DFT results

Calculations on Bi1 Mg2 O6 Sb1 (R3̄) with HSE06+BSE yield a lowest direct exciton binding energy of 0.621 eV, an optical gap (lowest bright exciton) of 3.731 eV and an index of refraction at 589 nm (excitons included) of 2.276.
With MACE-MPA-0 (machine-learned potential), we obtain for Ni1 Pt1 Si1 (P3m1) (remark: without LO-TO splitting) a top zone-centre optical mode of 350 cm⁻¹.
Calculations on Si1 Ta1 Zr1 (I4/mmm) (shear strain of +1.5% between the [001] and [100] directions) with HSE06 hybrid DFT (remark: without LO-TO splitting) yield a top zone-centre optical mode of 356 cm⁻¹.
Calculations on Cu ((110)-plane biaxial strain: +1.5%, cell clamped out of plane) with DFT-LDA yield an average DOS within approximately ±0.2 eV of the Fermi level of 0.291 states/eV per atom, an average electron speed at the Fermi level of 11.12 10⁵ m/s, a ħω_p (directional average) of 9.195 eV, a bulk resistivity × MFP, directional mean of 6.502 10⁻¹⁶ Ω m², a strain energy per atom of 5.805 meV per atom and a mean in-plane normal stress in the tension-positive convention of 5.810 GPa. Measurements on unstrained Cu (Fm-3m) find a plasma energy of 9.04 eV (unscreened Drude value).
Calculations on Mg3 S5 Se1 Zn3 (P3m1) with DFT (PBEsol) yield an effective mass of electrons of 0.19 m₀.
Calculations on Au1 Cl3 K4 (Pm3̄m) with DFT (PBEsol) yield an elastic tensor component C44 of 5.31 GPa, a polycrystalline Poisson's ratio ν (Hill average) of 0.278, a longitudinal wave speed cL in a polycrystal of 3.063 km s⁻¹, a vt (polycrystal) of 1.698 km s⁻¹ and a Debye temperature (elastic) of 177.4 K.
Calculations on In1 Pt2 Zn1 (Cmcm) with r2SCAN meta-GGA yield a density of 14.81 g/cc, a ⟨dNN⟩ of 2.728 angstrom, a lattice constant a of 5.749 angstrom, a b-axis length of 9.599 angstrom, a unit cell dimension c of 4.636 angstrom and an average nearest-neighbor distance at the 12-coordinate Zn site of 2.838 angstrom.
With r2SCAN meta-GGA, we obtain for Ag1 Nb3 O8 (C2/c) a reciprocal of the direction-averaged inverse hole effective mass of 2.037 m₀.
With MS1, we obtain for Al1 Ge1 La1 (P6̄m2) a formation energy from the elements of -0.74 eV per atom.
Calculations on As1 F6 In1 V1 (P3) (in the VInSbF₆ lattice) with HSE06 hybrid DFT (remark: doubtful: it relaxed to a cell whose proportions differ from the given one's by over 8%; without LO-TO splitting) yield a top zone-centre optical mode of 590 cm⁻¹.
Calculations on Ag1 Bi1 Br8 Cr2 (I422) with DFT (PBEsol) (remark: not the ground state; doubtful) yield a reciprocal of the direction-averaged inverse hole effective mass of 5.939 m₀.
Calculations on Hf2ZnN (Cmcm) with PET-OMat-S (machine-learned potential) yield a bulk modulus B0 of 151 GPa.